Computed values

compound; symmetry; system; theory; remark; result
SiO2(101) (α-cristobalite, 4.9 single silanols/nm²); -; "band of the O-H stretch of OH bonded to Si (the lower in wavenumber of 2 such; one mode per cell) at the reacting site after the step O-SiMe3* + Al2Me6 → O-Al2Me5* + SiMe4 (earlier: SiMe3(NMe2) binds at O-H and loses NMe2 as HNMe2), 1.6 nm² per periodic cell"; PBEsol; "such values missed their lab check in r2SCAN+rVV10; the product may have lower forms"; vibrational frequency in the harmonic approximation 3676 1/cm
zinc-blende CdTe; F-43m; interstitial H, charge +1, atom: Te with 1 H at 1.67 Å and 3 Cd at 2.93 to 2.94 Å, 1.7 Å from the defect; r2SCAN ΔSCF; such values missed their lab check, which had only other elements; "Te 3d core-level shift relative to the perfect crystal 1.30 eV; Te 3d initial-state CLS vs. defect-free bulk 1.02 eV; final-state contribution to the Te 3d core-level shift relative to the perfect crystal 0.28 eV"
amorphous In-Ga-Zn oxide (In:Ga:Zn = 2:1:2); -; "O atom (bonded to 1 In and 3 Zn; 3.29 Å from the defect) at an O vacancy holding one H (charge +1; as H on metal; the missing O was bonded to 1 In, 1 Ga and 1 Zn; nearest metals Ga at 1.9 Å, Zn at 2.2 Å, Zn at 2.7 Å, In at 3.0 Å and Ga at 3.7 Å)"; HSE06 on r2SCAN geometries; "such values missed their lab check; a learned potential made the glass"; ¹⁷O quadrupole coupling C_Q (eQV_zz/h) -3.11 MHz
β-Ga2O3; C2/m; Ca on Ga's site next to In on Ga's site, charge +1, spin 1, on the Ga site with 6 O at a mean 2.00 Å and the Ga site with 6 O at a mean 2.00 Å, about C1 symmetry, nucleus: Ga with 4 O at 1.80 to 1.91 Å, 1.91 Å from the atom with the most spin; r2SCAN on HSE06 geometries; -; "⁶⁹Ga nuclear quadrupole coupling eQV_zz/h 31.1 MHz; N↑ − N↓ in the atom's Voronoi cell -0.006 electrons"
gaseous GeH(GeH3); -; name: (germyl)hydridogermanium; binary-encounter-Bethe (BEB) theory on G0W0 levels//ωB97X-D3(BJ); not checked against measurements; electron energy at the ionization cross section maximum 52 eV
diamond cubic Si; -; cobalt–indium complex (Co_i–In_Si), charge 0, spin 1, about C3v symmetry, nucleus: Co with 9 Si at 2.46 to 2.80 Å and 1 In at 2.57 Å, part of the defect and with the most spin; r2SCAN on HSE06 geometries; "transition-metal guests' couplings missed their lab check; the orbital term is left out, and may be large; in a test radical the isotropic part was over 25% off the all-electron value"; "⁵⁹Co isotropic hyperfine parameter a -98.5 MHz; axial hyperfine interaction constant b for Co-59 (A∥ = a + 2b) 8.82 MHz"
bare bixbyite Y2O3(111); -; "etch step *Y + *OH + HCl(g) → *Y-Cl + H2O(g) (HCl turning OH into H2O; once the site has reacted with 1 HCl), 1.94 nm² cell"; transition-state theory on rev-vdW-DF2//r2SCAN+rVV10; not checked against measurements; "log₁₀[r(1 Torr, 25 °C)/s⁻¹] for reaction from the gas phase (r per free site) -0.8; log₁₀[r(1 Torr, 250 °C)/s⁻¹] for reaction from the gas phase (r per free site) 0.8; log₁₀[r(1 Torr, 600 °C)/s⁻¹] for reaction from the gas phase (r per free site) 1.7; log base 10 of the per-second reaction rate constant of the adsorbed species at 25 °C 3.8; log base 10 of the per-second reaction rate constant of the adsorbed species at 250 °C 7.4; log base 10 of the per-second reaction rate constant of the adsorbed species at 600 °C 9.2"
TiSi2O6 in the amorphous state; -; reaction Ti-O + NH3 → Ti-NH2 + H-O of one molecule with one Ti-O bond, breaking one 1.82 Å bond, chosen for its low saddle-point energy, between an attacked Ti with 4 O ligands and a leaving O linking 2 Ti at an angle of 131°; r2SCAN+rVV10; a learned potential made the glass; ZPE correction to the energy of the reactant complex (relative to the isolated molecule and pristine glass) 0.14 eV
gas-phase reaction SiCl3(OAc) → SiCl3 + OAc; -; -; a collision-limit estimate on CCSD(T)//PBE0-D3(BJ); "not checked against measurements; the program warned about an electronic state"; "maximum possible log10 k∞ at 200 °C, k∞ in s⁻¹ -34.7; maximum possible log10 k∞ at 300 °C, k∞ in s⁻¹ -25.2; maximum possible log10 k∞ at 400 °C, k∞ in s⁻¹ -18.6"
Zr transport along the (11-22)/[1-100] symmetric tilt grain boundary in hexagonal close-packed Ru; -; -; r²SCAN; this method missed its lab check; "diffusion activation energy along [1-100], including any defect formation 4.18 eV; diffusion activation energy along [11-2-3], including any defect formation 3.66 eV; minimum activation energy over directions, referenced to bulk diffusion -1.09 eV; activation energy in the easiest direction minus the bulk value, plus the segregation energy -1.67 eV"
the reaction Hf(CH3)2Cp2* → Hf(cyclo[CCHCHCHCH])(CH3)2(Cp)* + H* on Hf/N-terminated HfN(100); -; -; harmonic transition-state theory on RPBE//rev-vdW-DF2; the saddle has no imaginary mode on a rigid slab; "log10 of the site-normalized backward rate constant in s⁻¹ at unit coverages, 300 °C -0.8; log10 of the probability of reaction per surface impingement from the gas at 300 °C -15.5"
β-Si3N4(0001) functionalized with OH at 6.0/nm² and NH at 6.0/nm²; -; "band of the Si-O stretch of OH bonded to Si (mixed with the antisymmetric Si-N stretch of NH bonded to two Si; one mode per cell) at the reacting site after the step O-H* + HfCl4 → O-HfCl3* + HCl, 1.5 nm² per periodic cell"; rev-vdW-DF2; "such values missed their lab check in r2SCAN+rVV10; the product may have lower forms"; vibrational frequency in the harmonic approximation 864 1/cm
gallium zinc oxide (amorphous, 2 Ga per 1 Zn); -; "Ga atom (bonded to 4 O and 1 H; to 5 O without the defect; 1.76 Å from the defect) at an O vacancy holding two H (charge +2; as one H on metal and a hydroxyl; the missing O was bonded to 2 Ga and 2 Zn; nearest metals Ga at 1.9 Å, Zn at 1.9 Å, Ga at 2.4 Å, Zn at 2.5 Å and Zn at 3.3 Å)"; LAK on r2SCAN geometries; "such values missed their lab check; a learned potential made the glass; the sign means little, as η is near 1"; ⁷¹Ga QCC (C_Q) -17.4 MHz
N on O's site near the interface of amorphous Al2O3 on amorphous InGa3Zn2O8; -; 2.5 Å into the amorphous InGa3Zn2O8 from interface 1; TASK; "one site in one model; shallow levels aren't counted; includes a wider rearrangement of the stack; a more oxidized form may be more stable"; "stable charge state at the a-InGa3Zn2O8 VBM 5 e; q at EF = E_CBM of amorphous InGa3Zn2O8 -1 e"
Zn-doped Si3Ge (P-4m2, 6.25% of Ge sites substituted, 7.5×10²⁰ cm⁻³); -; periodically doped ordered alloy, neutral impurities, r2SCAN cell parameters from before doping, excluding SOC; LAK on r2SCAN geometries; "not checked against measurements; the band is ill-defined at some k-points"; "spectral weight retained by the unfolded band at EF 67 %; relative Zn weight in the band's Fermi-surface states 10 %; projected weight of the undoped band on the atom to be replaced, at the Fermi surface 2.1 %"
diamond (Fd-3m) with Si on 0.781% of the C sites (1.4×10²¹ cm⁻³); -; periodic array of neutral dopants, at the undoped r2SCAN lattice, no spin-orbit coupling; LAK on r2SCAN geometries; not checked against measurements; "conduction band velocity renormalization v/v_undoped at the nominal Fermi level for one electron per dopant (corrected for Brillouin-zone folding) 1; Bloch spectral weight of the unfolded CB where EF would lie if each dopant donated one electron 95 %; contribution of silicon orbitals to the conduction band at the hypothetical Fermi surface for one electron per dopant 1.7 %; projected weight of the undoped conduction band on the atom to be replaced, at the level one electron per dopant would reach 0.8 %"